DFT results

* La3P2 in P-3m1: r²SCAN+rVV10 colour CIELAB (L*) 58, colour CIELAB (a*) -5, colour CIELAB (b*) -11, colour CIELAB (C*) 12